Calculated properties

[r²SCAN] AlNb3C (Pm-3m, No. 221), (001) surface plane, slab: large: H adsorption energy (r2SCAN) = -0.68 eV
[r²SCAN] UCoNi (Imma), (010) surface: H adsorption energy (r2SCAN) = -0.60 eV, r2SCAN Ead(CO) = -1.967 eV, atomic hydrogen adsorption energy minus CO adsorption energy from the r²SCAN meta-GGA = 1.36 eV
[r²SCAN] Rh6FeB3 (Cm, No. 8), (100) surface plane: H adsorption energy (r2SCAN) = -0.63 eV, r2SCAN Ead(CH3) = 0.19 eV, atomic hydrogen adsorption energy minus CH3 adsorption energy from the r²SCAN meta-GGA = -0.82 eV
[r²SCAN] AlTi3 (P6_3/mmc, No. 194), (0001) surface plane: H adsorption energy (r2SCAN) = -1.42 eV
[r²SCAN] CuNiTi (I4mm, No. 107), (110) surface plane: H adsorption energy (r2SCAN) = -0.76 eV
[r²SCAN] LaRh3Zn2 (P6/mmm), (11-21) surface: H adsorption energy (r2SCAN) = -0.80 eV, S adsorption energy (r2SCAN) = -2.792 eV, E_ads(H) − E_ads(S) (r2SCAN) = 1.99 eV
[r²SCAN] CrFeP (Pnma), (210) surface: H adsorption energy (r2SCAN) = -0.881 eV
[r²SCAN] Ga2TaHf3 (Fmm2, No. 42): H adsorption energy (r2SCAN) = -1.18 eV
[r²SCAN] AlFeHf (Amm2, No. 38), (100) surface plane: H adsorption energy (r2SCAN) = -0.77 eV, N adsorption energy (r2SCAN) = -1.97 eV, E_ads(H) − E_ads(N) (r2SCAN) = 1.196 eV
[r²SCAN] Hf5O2 (C2/c, No. 15): H adsorption energy (r2SCAN) = -1.18 eV
[r²SCAN] AlCoSi (P2_1/m, No. 11), (100) surface plane: H adsorption energy (r2SCAN) = -0.59 eV, r2SCAN Ead(CO) = -0.75 eV, atomic hydrogen adsorption energy minus CO adsorption energy from the r²SCAN meta-GGA = 0.16 eV
[r²SCAN] IrO3 (R-3c, No. 167), (11-20) surface plane: H adsorption energy (r2SCAN) = -1.46 eV
[r²SCAN] Nb3S4 (P63/m), (11-20) surface, slab: large: H adsorption energy (r2SCAN) = -0.68 eV
[r²SCAN] Ag3Pd4 (Immm, No. 71): H adsorption energy (r2SCAN) = -0.59 eV
[r²SCAN] Hf2Os3Al (R-3m), (0001) surface: H adsorption energy (r2SCAN) = -0.65 eV, S adsorption energy (r2SCAN) = -2.43 eV, E_ads(H) − E_ads(S) (r2SCAN) = 1.78 eV
[r²SCAN] Zr4SiC2 (Cmcm, No. 63), (130) surface plane: H adsorption energy (r2SCAN) = -1.52 eV
[r²SCAN] Cu3Sr2O5 (Cmmm, No. 65), (111) surface plane: H adsorption energy (r2SCAN) = -1.89 eV, r2SCAN Ead(CH3) = -0.59 eV, atomic hydrogen adsorption energy minus CH3 adsorption energy from the r²SCAN meta-GGA = -1.30 eV
[r²SCAN] RuZr6O (P-1, No. 2): H adsorption energy (r2SCAN) = -1.04 eV, r2SCAN Ead(CO) = -3.742 eV
[r²SCAN] orthorhombic SnAg3, (100) surface plane: H adsorption energy (r2SCAN) = 0.17 eV, Cl adsorption energy (r2SCAN) = -0.81 eV, E_ads(H) − E_ads(Cl) (r2SCAN) = 0.98 eV
[r²SCAN] epsilon-TaN (P-62m, No. 189), (10-11) surface plane: H adsorption energy (r2SCAN) = -1.02 eV
[r²SCAN] GaCoMn (P4/nmm, No. 129), (100) surface plane, slab: large: H adsorption energy (r2SCAN) = -0.72 eV, S adsorption energy (r2SCAN) = -2.60 eV, E_ads(H) − E_ads(S) (r2SCAN) = 1.88 eV
[r²SCAN] Ga3NbZr4 (I4/mcm, No. 140), (411) surface plane: H adsorption energy (r2SCAN) = -1.30 eV, r2SCAN Ead(CH3) = -0.66 eV, atomic hydrogen adsorption energy minus CH3 adsorption energy from the r²SCAN meta-GGA = -0.63 eV
[r²SCAN] Co3Fe13 (P4/mmm, No. 123), (110) surface plane: H adsorption energy (r2SCAN) = -0.78 eV, S adsorption energy (r2SCAN) = -2.67 eV, E_ads(H) − E_ads(S) (r2SCAN) = 1.90 eV
[r²SCAN] CrNb2B2 (P4/mbm, No. 127), (201) surface plane: H adsorption energy (r2SCAN) = -1.09 eV, r2SCAN Ead(OH) = -2.137 eV, atomic hydrogen adsorption energy minus OH adsorption energy from the r²SCAN meta-GGA = 1.04 eV
[r²SCAN] FeSiB (Cmcm, No. 63), (151) surface plane, slab: large: H adsorption energy (r2SCAN) = -0.26 eV, N adsorption energy (r2SCAN) = -0.72 eV, E_ads(H) − E_ads(N) (r2SCAN) = 0.46 eV
[r²SCAN] CrRu2Ge (Fm-3m, No. 225), (110) surface plane: H adsorption energy (r2SCAN) = -0.671 eV
[r²SCAN] NiTaGe (Pnma, No. 62), (210) surface plane: H adsorption energy (r2SCAN) = -0.85 eV, N adsorption energy (r2SCAN) = -1.07 eV, E_ads(H) − E_ads(N) (r2SCAN) = 0.22 eV
[r²SCAN] Zr3Cu4Ga4 (Immm), (121) surface: H adsorption energy (r2SCAN) = -0.77 eV, N adsorption energy (r2SCAN) = -1.65 eV, E_ads(H) − E_ads(N) (r2SCAN) = 0.87 eV
[r²SCAN] Pb3Gd (Pm-3m, No. 221), (111) surface plane: H adsorption energy (r2SCAN) = 0.36 eV, S adsorption energy (r2SCAN) = -1.04 eV, E_ads(H) − E_ads(S) (r2SCAN) = 1.40 eV
[r²SCAN] Al4Fe5 (I4/mmm, No. 139), (110) surface plane: H adsorption energy (r2SCAN) = -0.14 eV, r2SCAN Ead(CH3) = 0.54 eV, atomic hydrogen adsorption energy minus CH3 adsorption energy from the r²SCAN meta-GGA = -0.69 eV
[r²SCAN] Mn4FeGe (Cmmm), (010) surface: H adsorption energy (r2SCAN) = -0.45 eV, N adsorption energy (r2SCAN) = -1.99 eV, E_ads(H) − E_ads(N) (r2SCAN) = 1.55 eV
[r²SCAN] Pd5Si2 (C2/c), (111) surface: H adsorption energy (r2SCAN) = -0.41 eV, O adsorption energy (r2SCAN) = 0.09 eV, E_ads(H) − E_ads(O) (r2SCAN) = -0.50 eV